Relaxed structures from a DFT study of Er on Mg's site in MgZn7Se8 (F-43m)

They can include metastable forms and reference structures, such as a clean host or a free molecule. Learned potentials proposed many of the starting structures, and made any amorphous part.

A periodic cell (ErMg3Se32Zn28, charge +1), relaxed in r2SCAN with forces of up to 0.24 eV/Å left:
64
Lattice="0 11.4043 0 -11.4043 0 0 0 0 11.4043" pbc="T T T"
Zn -2.912 2.904 0.036
Zn 0 5.696 -0.001
Zn -8.5 8.492 0.035
Se -4.289 1.43 1.429
Se -1.429 4.285 1.428
Se -9.973 7.114 1.429
Se -7.117 9.973 1.428
Se -7.141 4.26 1.461
Se -4.246 7.155 1.466
Se -1.527 9.876 1.527
Se -9.85 1.554 1.557
Zn -2.898 0.029 2.896
Zn -5.703 2.865 2.864
Zn -0.036 2.903 2.911
Zn -8.539 5.694 2.862
Zn -2.865 5.701 2.864
Zn -11.373 8.506 2.897
Zn -5.702 8.535 2.863
Zn -8.499 11.369 2.908
Se -1.466 7.155 4.245
Se -4.248 9.934 4.246
Se -1.429 1.428 4.287
Se -7.147 1.471 4.253
Se -9.933 4.254 4.255
Se -4.276 4.28 4.276
Se -7.121 7.121 4.275
Se -9.969 9.971 4.286
Mg -5.694 0.001 5.694
Zn -8.542 2.859 5.705
Zn -2.863 2.864 5.702
Mg -11.4 5.71 5.694
Zn -5.699 5.699 5.697
Zn -8.533 8.536 5.701
Zn -2.864 8.536 5.698
Zn 0.001 11.398 5.703
Se -9.974 1.429 7.118
Se -4.254 1.47 7.146
Se -7.119 4.279 7.116
Se -1.461 4.258 7.14
Se -9.93 7.148 7.148
Se -4.275 7.121 7.118
Se -7.142 9.939 7.143
Se -1.429 9.972 7.116
Zn -8.5 0.024 8.499
Zn -11.376 2.903 8.498
Zn -5.71 2.857 8.538
Zn -8.538 5.69 8.537
Zn -2.864 5.692 8.535
Zn -5.7 8.534 8.534
Zn -0.035 8.49 8.5
Zn -2.909 11.368 8.498
Se -1.559 1.555 9.85
Se -4.257 4.252 9.93
Se -7.148 7.148 9.93
Se -9.851 9.845 9.851
Se -7.12 1.428 9.973
Se -9.972 4.283 9.971
Se -1.431 7.112 9.971
Se -4.286 9.971 9.97
Er -11.378 0.021 11.381
Zn -8.498 2.905 11.376
Mg -5.694 5.71 11.4
Zn -2.896 8.505 11.373
Zn -5.703 11.399 11.403

A periodic cell (ErMg3Se32Zn28, charge -1), relaxed in r2SCAN with forces of up to 0.10 eV/Å left:
64
Lattice="0 11.4043 0 -11.4043 0 0 0 0 11.4043" pbc="T T T"
Zn -5.684 0.029 0.028
Zn -11.39 5.801 0.022
Zn -8.5 8.512 0.037
Zn -2.856 8.58 0.012
Zn -2.963 2.951 0.066
Mg -5.762 5.671 0.096
Se -7.226 4.169 1.418
Se -1.411 4.316 1.427
Se -7.112 10.002 1.447
Se -4.292 1.456 1.479
Se -9.945 7.163 1.476
Se -4.228 7.174 1.461
Se -1.426 9.971 1.46
Se -9.875 1.534 1.699
Zn -5.745 2.959 2.844
Zn -8.466 5.653 2.817
Zn -2.83 0.035 2.856
Zn -2.844 5.728 2.875
Zn -11.379 8.561 2.877
Zn -5.674 8.561 2.858
Zn -0.027 2.927 2.95
Zn -8.499 11.39 2.954
Se -4.204 9.951 4.233
Se -7.109 1.489 4.273
Se -1.454 1.464 4.306
Se -9.936 4.317 4.281
Se -4.246 4.301 4.294
Se -7.097 7.138 4.265
Se -1.427 7.162 4.262
Se -9.974 9.977 4.297
Zn -11.402 0.032 5.676
Zn -8.543 2.884 5.687
Zn -5.672 5.725 5.704
Zn -8.528 8.548 5.676
Zn -2.825 8.552 5.699
Mg -5.678 11.4 5.677
Zn -2.808 2.946 5.786
Mg -0.052 5.653 5.782
Se -9.923 1.391 7.053
Se -4.276 1.494 7.111
Se -7.116 4.319 7.128
Se -4.226 7.129 7.13
Se -9.944 7.188 7.103
Se -7.095 9.902 7.118
Se -1.422 10.008 7.125
Se -1.36 4.146 7.285
Zn -8.464 0.014 8.492
Zn -2.782 5.653 8.52
Zn -8.525 5.802 8.534
Zn -0.018 8.51 8.516
Zn -2.977 11.367 8.478
Zn -5.681 2.89 8.558
Zn -5.666 8.529 8.553
Zn -11 2.431 9.046
Se -9.834 9.835 9.848
Se -7.042 1.401 9.938
Se -1.766 1.52 9.892
Se -4.278 4.329 9.955
Se -9.952 4.545 9.981
Se -7.095 7.18 9.966
Se -1.45 7.172 9.983
Se -4.294 9.974 9.995
Zn -9.24 2.234 10.729
Er -11.273 0.222 11.238

A periodic cell (ErMg7Se64Zn56, charge +1), relaxed in r2SCAN:
128
Lattice="-11.4043 0 11.4043 0 11.4043 11.4043 -11.4043 11.4043 0" pbc="T T T"
Zn -2.905 2.908 0.033
Mg -5.702 5.699 0.009
Zn -8.499 8.502 0.035
Er -11.399 11.397 0.001
Zn -2.903 0.04 2.903
Zn -5.718 2.865 2.866
Zn -0.032 2.909 2.906
Zn -8.544 5.691 2.863
Zn -2.865 5.719 2.865
Zn -11.371 8.506 2.904
Zn -5.691 8.544 2.863
Zn -8.5 11.379 2.908
Se -4.28 4.278 4.281
Se -7.129 7.127 4.28
Se -9.976 9.979 4.289
Se -12.833 12.836 4.29
Mg -5.701 0.005 5.702
Zn -8.545 2.862 5.692
Zn -2.865 2.865 5.718
Mg -11.398 5.701 5.703
Zn -5.706 5.704 5.706
Mg -0.007 5.7 5.704
Zn -8.545 8.545 5.716
Zn -2.863 8.543 5.691
Zn -14.254 8.557 5.712
Zn -11.407 11.409 5.72
Mg -5.702 11.396 5.705
Zn -8.555 14.257 5.715
Se -7.13 4.276 7.131
Se -4.279 7.127 7.13
Se -12.832 9.978 7.133
Se -9.979 12.831 7.134
Se -9.949 7.162 7.163
Se -7.164 9.947 7.164
Se -15.648 12.861 7.164
Se -12.863 15.646 7.165
Zn -8.501 0.037 8.501
Zn -11.375 2.908 8.502
Zn -5.691 2.862 8.545
Zn -8.546 5.717 8.546
Zn -2.863 5.692 8.544
Zn -5.716 8.545 8.546
Zn -0.034 8.502 8.499
Zn -2.905 11.378 8.502
Zn -14.256 5.718 8.555
Zn -17.098 8.556 8.556
Zn -11.403 8.558 8.556
Zn -14.254 11.41 8.558
Zn -8.557 11.404 8.557
Zn -11.409 14.254 8.559
Zn -5.715 14.257 8.555
Zn -8.555 17.1 8.556
Se -7.162 7.161 9.95
Se -9.946 9.945 9.946
Se -12.862 12.861 9.949
Se -15.646 15.645 9.948
Se -9.978 4.288 9.979
Se -12.833 7.132 9.98
Se -15.679 9.978 9.98
Se -4.289 9.978 9.977
Se -18.523 12.833 9.98
Se -7.133 12.831 9.979
Se -9.979 15.678 9.98
Se -12.833 18.522 9.977
Zn -8.5 2.91 11.375
Zn -11.409 5.721 11.409
Mg -5.701 5.702 11.399
Zn -2.904 8.506 11.371
Zn -14.256 8.558 11.409
Zn -8.556 8.557 11.403
Zn -17.093 11.405 11.407
Mg -11.405 11.401 11.406
Zn -5.72 11.409 11.408
Zn -14.253 14.254 11.403
Zn -8.559 14.255 11.409
Zn -11.405 17.093 11.406
Se -12.836 4.288 12.837
Se -9.98 7.132 12.833
Se -18.523 9.976 12.837
Se -7.132 9.978 12.833
Se -15.679 12.83 12.833
Se -4.289 12.836 12.835
Se -12.831 15.678 12.832
Se -9.976 18.522 12.835
Se -15.649 7.162 12.863
Se -12.865 9.945 12.865
Se -21.274 12.943 12.941
Se -9.948 12.862 12.863
Se -7.165 15.646 12.863
Se -18.552 15.663 12.877
Se -15.659 18.555 12.873
Se -12.943 21.275 12.942
Zn -8.555 5.718 14.257
Zn -11.409 8.558 14.256
Zn -5.712 8.558 14.254
Zn -14.254 11.404 14.254
Zn -8.558 11.41 14.255
Zn -17.096 14.257 14.257
Zn -11.403 14.254 14.253
Zn -14.254 17.101 14.255
Se -15.647 9.946 15.648
Se -7.163 12.86 15.65
Se -9.948 15.645 15.647
Se -12.862 7.161 15.65
Se -9.979 9.977 15.68
Se -12.832 12.83 15.679
Se -18.551 12.875 15.665
Se -21.337 15.661 15.662
Se -15.681 15.683 15.682
Se -18.531 18.534 15.683
Se -12.871 18.554 15.661
Se -15.657 21.341 15.658
Zn -8.556 8.557 17.097
Zn -11.407 11.405 17.092
Zn -14.256 14.257 17.097
Zn -17.107 17.11 17.107
Se -12.836 9.976 18.524
Se -9.979 12.833 18.524
Se -18.532 15.683 18.533
Se -15.682 18.533 18.532
Se -15.662 12.875 18.554
Se -12.876 15.661 18.555
Se -21.341 18.552 18.553
Se -18.554 21.34 18.554
Se -12.938 12.94 21.279
Se -15.66 15.66 21.338
Se -18.552 18.552 21.343
Se -21.268 21.269 21.268

A periodic cell (ErMg3Se32Zn28, charge +1), relaxed in HSE06:
64
Lattice="0 11.4043 0 -11.4043 0 0 0 0 11.4043" pbc="T T T"
Zn -2.908 2.901 0.031
Zn -0.001 5.697 -0.001
Zn -8.501 8.494 0.031
Zn -5.704 11.4 -0.001
Se -4.281 1.424 1.424
Se -1.425 4.278 1.423
Se -9.977 7.12 1.423
Se -7.123 9.976 1.423
Se -7.137 4.264 1.459
Se -4.251 7.15 1.462
Se -1.523 9.878 1.522
Se -9.855 1.546 1.551
Zn -2.896 0.026 2.895
Zn -5.701 2.855 2.854
Zn -0.033 2.9 2.907
Zn -8.546 5.7 2.854
Zn -2.856 5.698 2.855
Zn -11.374 8.506 2.894
Zn -5.704 8.545 2.855
Zn -8.5 11.369 2.906
Se -1.425 1.423 4.28
Se -7.144 1.465 4.257
Se -9.937 4.258 4.257
Se -4.273 4.276 4.272
Se -7.125 7.127 4.273
Se -1.463 7.151 4.25
Se -4.252 9.937 4.25
Se -9.976 9.976 4.28
Mg -5.693 0.001 5.692
Zn -8.549 2.852 5.706
Zn -2.855 2.855 5.7
Mg -11.4 5.71 5.693
Zn -5.701 5.699 5.7
Zn -8.545 8.546 5.7
Zn -2.856 8.545 5.703
Zn 0 11.399 5.703
Se -9.977 1.423 7.123
Se -4.257 1.465 7.143
Se -7.126 4.274 7.125
Se -1.459 4.264 7.137
Se -9.935 7.144 7.143
Se -4.274 7.127 7.124
Se -7.137 9.941 7.137
Se -1.424 9.976 7.122
Zn -8.499 0.02 8.498
Zn -11.379 2.902 8.497
Zn -5.708 2.852 8.548
Zn -8.548 5.694 8.547
Zn -2.856 5.7 8.545
Zn -5.7 8.545 8.544
Zn -0.032 8.493 8.5
Zn -2.907 11.368 8.499
Se -1.552 1.546 9.854
Se -4.258 4.257 9.935
Se -7.144 7.144 9.934
Se -9.857 9.85 9.856
Se -7.124 1.423 9.976
Se -9.976 4.277 9.976
Se -1.425 7.119 9.976
Se -4.281 9.976 9.976
Er -11.381 0.02 11.382
Zn -8.498 2.903 11.378
Mg -5.693 5.709 11.399
Zn -2.895 8.506 11.374

A periodic cell (ErMg3Se32Zn28, net moment 1 μB), relaxed in HSE06:
64
Lattice="0 11.4043 0 -11.4043 0 0 0 0 11.4043" pbc="T T T"
Zn -5.699 0.003 0.005
Zn -2.901 2.904 0.039
Zn -11.398 5.703 0.007
Mg -5.689 5.712 0.005
Zn -8.497 8.501 0.038
Se -4.278 1.431 1.43
Se -1.421 4.284 1.432
Se -9.969 7.123 1.43
Se -7.118 9.981 1.432
Se -9.853 1.549 1.545
Se -7.13 4.27 1.471
Se -4.242 7.159 1.467
Se -1.523 9.878 1.536
Zn -2.884 0.041 2.896
Zn -5.688 2.866 2.86
Zn -0.027 2.904 2.911
Zn -8.534 5.713 2.859
Zn -2.852 5.702 2.864
Zn -11.36 8.517 2.896
Zn -5.7 8.549 2.864
Zn -8.499 11.375 2.911
Se -1.418 1.432 4.29
Se -7.138 1.472 4.262
Se -9.929 4.264 4.262
Se -4.269 4.284 4.283
Se -7.117 7.131 4.282
Se -1.455 7.159 4.254
Se -4.242 9.945 4.254
Se -9.969 9.983 4.29
Zn -11.398 0.003 5.709
Mg -5.689 0.003 5.7
Zn -8.545 2.857 5.716
Zn -2.846 2.866 5.702
Mg -11.398 5.711 5.701
Zn -5.696 5.705 5.708
Zn -2.852 8.549 5.711
Zn -8.534 8.554 5.701
Se -9.972 1.429 7.13
Se -4.252 1.472 7.149
Se -7.121 4.281 7.131
Se -1.457 4.27 7.144
Se -9.929 7.149 7.148
Se -4.269 7.13 7.129
Se -7.131 9.943 7.143
Se -1.421 9.981 7.128
Zn -8.485 0.033 8.496
Zn -11.367 2.915 8.498
Zn -2.846 5.712 8.547
Zn -0.028 8.501 8.508
Zn -5.688 8.553 8.546
Zn -2.901 11.374 8.509
Zn -5.706 2.857 8.556
Zn -8.545 5.695 8.556
Se -1.536 1.549 9.864
Se -4.251 4.264 9.94
Se -7.137 7.149 9.94
Se -9.852 9.864 9.863
Se -7.119 1.429 9.984
Se -9.972 4.283 9.984
Se -1.417 7.123 9.982
Se -4.278 9.983 9.982
Er -11.39 0.01 11.399
Zn -8.484 2.917 11.38
Zn -2.883 8.518 11.373

A periodic cell (ErMg3Se32Zn28, charge -1), relaxed in HSE06:
64
Lattice="0 11.4043 0 -11.4043 0 0 0 0 11.4043" pbc="T T T"
Zn -5.682 0.031 0.029
Zn -11.395 5.793 0.019
Zn -8.499 8.508 0.039
Zn -2.854 8.57 0.006
Zn -2.967 2.956 0.064
Mg -5.768 5.67 0.101
Se -7.243 4.154 1.391
Se -1.413 4.312 1.428
Se -7.113 9.999 1.447
Se -4.296 1.462 1.479
Se -9.952 7.159 1.478
Se -4.234 7.168 1.459
Se -1.438 9.969 1.467
Se -9.858 1.544 1.697
Zn -5.751 2.968 2.838
Zn -8.465 5.648 2.808
Zn -2.84 0.043 2.861
Zn -0.02 2.934 2.946
Zn -2.845 5.724 2.87
Zn -11.383 8.56 2.88
Zn -5.681 8.556 2.859
Zn -8.487 11.395 2.955
Se -4.212 9.955 4.238
Se -7.105 1.497 4.28
Se -1.444 1.464 4.301
Se -9.937 4.327 4.284
Se -4.247 4.3 4.295
Se -7.103 7.132 4.265
Se -1.43 7.157 4.268
Se -9.971 9.981 4.296
Mg -5.679 0.002 5.68
Zn -0.002 0.025 5.682
Zn -8.546 2.89 5.691
Zn -5.676 5.722 5.705
Zn -8.529 8.55 5.679
Zn -2.835 8.55 5.704
Zn -2.794 2.947 5.78
Mg -0.059 5.653 5.787
Se -9.925 1.394 7.05
Se -4.279 1.501 7.107
Se -7.12 4.32 7.127
Se -4.229 7.122 7.135
Se -9.946 7.183 7.1
Se -7.094 9.91 7.117
Se -1.428 10.003 7.128
Se -1.343 4.136 7.292
Zn -8.475 0.013 8.488
Zn -2.775 5.645 8.515
Zn -8.519 5.802 8.532
Zn -0.019 8.507 8.513
Zn -2.983 11.367 8.474
Zn -5.685 2.901 8.556
Zn -5.66 8.539 8.553
Zn -10.98 2.411 9.055
Se -9.833 9.83 9.849
Se -7.035 1.398 9.929
Se -1.766 1.532 9.88
Se -4.283 4.338 9.958
Se -9.95 4.538 9.974
Se -7.088 7.178 9.966
Se -1.448 7.165 9.98
Se -4.291 9.977 10
Zn -9.199 2.253 10.753
Er -11.279 0.222 11.243

A periodic cell (ErMg3Se32Zn28, charge +1), relaxed in DD-RSH-CAM with forces of up to 0.11 eV/Å left:
64
Lattice="0 11.4043 0 -11.4043 0 0 0 0 11.4043" pbc="T T T"
Zn -2.91 2.902 0.028
Zn -0.001 5.697 -0.001
Zn -8.498 8.491 0.027
Zn -5.704 11.4 -0.001
Se -4.277 1.421 1.422
Se -1.424 4.273 1.421
Se -9.979 7.124 1.421
Se -7.129 9.977 1.421
Se -9.859 1.543 1.548
Se -7.127 4.276 1.453
Se -4.26 7.142 1.457
Se -1.518 9.884 1.517
Zn -2.898 0.022 2.896
Zn -5.7 2.853 2.852
Zn -0.031 2.902 2.909
Zn -8.548 5.701 2.852
Zn -2.853 5.699 2.852
Zn -11.378 8.505 2.895
Zn -5.704 8.547 2.852
Zn -8.498 11.372 2.908
Se -1.423 1.42 4.276
Se -7.135 1.46 4.266
Se -9.942 4.266 4.266
Se -4.271 4.274 4.27
Se -7.126 7.129 4.272
Se -1.458 7.142 4.259
Se -4.261 9.941 4.26
Se -9.979 9.978 4.276
Mg -5.692 0.001 5.691
Zn -8.552 2.85 5.707
Zn -2.852 2.853 5.7
Mg -11.399 5.712 5.692
Zn -5.701 5.698 5.7
Zn -8.546 8.548 5.699
Zn -2.854 8.548 5.703
Zn 0 11.399 5.704
Se -9.978 1.421 7.129
Se -4.266 1.459 7.134
Se -7.129 4.272 7.128
Se -1.454 4.275 7.126
Se -9.94 7.135 7.135
Se -4.273 7.129 7.125
Se -7.126 9.946 7.126
Se -1.422 9.978 7.128
Zn -8.496 0.016 8.495
Zn -5.708 2.849 8.55
Zn -11.383 2.904 8.496
Zn -8.55 5.693 8.55
Zn -2.854 5.7 8.546
Zn -5.699 8.548 8.547
Zn -0.03 8.49 8.498
Zn -2.908 11.372 8.498
Se -1.547 1.54 9.86
Se -4.268 4.266 9.94
Se -7.135 7.135 9.939
Se -9.861 9.852 9.859
Se -7.13 1.421 9.977
Se -9.979 4.272 9.978
Se -1.424 7.123 9.978
Se -4.276 9.978 9.979
Er -11.385 0.025 11.381
Zn -8.495 2.906 11.382
Mg -5.692 5.711 11.397
Zn -2.896 8.505 11.377

A periodic cell (ErMg3Se32Zn28, charge -1), relaxed in DD-RSH-CAM:
64
Lattice="0 11.4043 0 -11.4043 0 0 0 0 11.4043" pbc="T T T"
Zn -5.678 0.031 0.034
Zn -11.399 5.794 0.024
Zn -8.497 8.503 0.038
Zn -2.861 8.565 0.01
Zn -2.972 2.958 0.063
Mg -5.774 5.664 0.099
Se -7.253 4.141 1.361
Se -1.413 4.307 1.427
Se -7.116 9.998 1.446
Se -4.294 1.462 1.484
Se -9.952 7.16 1.481
Se -4.247 7.154 1.454
Se -1.44 9.966 1.469
Se -9.861 1.542 1.7
Zn -5.758 2.968 2.831
Zn -8.466 5.639 2.796
Zn -2.843 0.041 2.865
Zn -0.018 2.938 2.949
Zn -2.844 5.723 2.869
Zn -11.387 8.555 2.886
Zn -5.681 8.556 2.858
Zn -8.484 11.396 2.958
Se -4.221 9.958 4.247
Se -7.096 1.493 4.285
Se -1.447 1.464 4.299
Se -9.941 4.339 4.288
Se -4.246 4.295 4.293
Se -7.105 7.126 4.259
Se -1.425 7.143 4.28
Se -9.973 9.98 4.296
Mg -5.681 0.001 5.679
Zn -0.005 0.026 5.68
Zn -8.545 2.893 5.685
Zn -5.675 5.722 5.703
Zn -8.527 8.551 5.678
Zn -2.833 8.551 5.704
Zn -2.789 2.945 5.784
Mg -0.055 5.648 5.79
Se -9.927 1.401 7.041
Se -4.287 1.496 7.096
Se -7.119 4.318 7.126
Se -4.223 7.117 7.137
Se -9.952 7.176 7.089
Se -7.092 9.921 7.116
Se -1.426 10.003 7.132
Se -1.319 4.129 7.297
Zn -8.483 0.028 8.497
Zn -2.766 5.64 8.518
Zn -8.512 5.808 8.526
Zn -0.017 8.503 8.511
Zn -2.988 11.367 8.471
Zn -5.678 2.906 8.555
Zn -5.66 8.539 8.551
Zn -10.992 2.436 9.039
Se -7.023 1.405 9.934
Se -1.774 1.532 9.881
Se -9.835 9.826 9.851
Se -4.288 4.352 9.963
Se -9.948 4.549 9.972
Se -7.077 7.171 9.972
Se -1.45 7.167 9.982
Se -4.291 9.975 10.003
Zn -9.175 2.287 10.772
Er -11.284 0.216 11.243

A periodic cell (ErMg3Se32Zn28, net moment 1 μB), relaxed in DD-RSH-CAM with forces of up to 0.15 eV/Å left:
64
Lattice="0 11.4043 0 -11.4043 0 0 0 0 11.4043" pbc="T T T"
Zn -5.7 0.002 0.005
Zn -2.901 2.902 0.039
Zn -11.399 5.702 0.007
Mg -5.687 5.714 0.004
Zn -8.499 8.501 0.037
Se -4.28 1.43 1.43
Se -1.422 4.284 1.433
Se -9.97 7.122 1.43
Se -7.118 9.98 1.432
Se -9.861 1.541 1.54
Se -7.122 4.278 1.466
Se -4.247 7.154 1.462
Se -1.513 9.888 1.526
Zn -2.881 0.04 2.893
Zn -5.687 2.866 2.861
Zn -0.028 2.902 2.91
Zn -8.533 5.713 2.859
Zn -2.852 5.702 2.864
Zn -11.36 8.519 2.894
Zn -5.699 8.55 2.863
Zn -8.5 11.375 2.91
Se -1.419 1.431 4.291
Se -7.132 1.466 4.268
Se -9.935 4.269 4.267
Se -4.269 4.284 4.284
Se -7.116 7.131 4.283
Se -1.449 7.154 4.259
Se -9.97 9.983 4.291
Se -4.247 9.952 4.259
Zn -11.399 0.002 5.709
Mg -5.689 0.004 5.698
Zn -8.545 2.856 5.717
Zn -2.845 2.866 5.704
Mg -11.397 5.712 5.699
Zn -5.696 5.705 5.709
Zn -2.852 8.55 5.71
Zn -8.534 8.555 5.701
Se -9.974 1.428 7.13
Se -4.258 1.466 7.143
Se -7.122 4.28 7.132
Se -1.45 4.276 7.137
Se -9.935 7.144 7.142
Se -4.269 7.13 7.129
Se -7.122 9.948 7.136
Se -1.422 9.98 7.129
Zn -8.485 0.031 8.496
Zn -11.369 2.914 8.499
Zn -2.846 5.71 8.548
Zn -0.028 8.501 8.509
Zn -5.688 8.553 8.546
Zn -2.901 11.374 8.51
Zn -5.707 2.856 8.556
Zn -8.546 5.695 8.556
Se -1.532 1.542 9.871
Se -4.258 4.269 9.946
Se -7.132 7.143 9.945
Se -9.858 9.87 9.869
Se -7.119 1.429 9.985
Se -9.972 4.282 9.986
Se -1.418 7.123 9.983
Se -4.279 9.982 9.982
Er -11.389 0.011 11.397
Zn -8.483 2.918 11.384
Zn -2.881 8.52 11.374
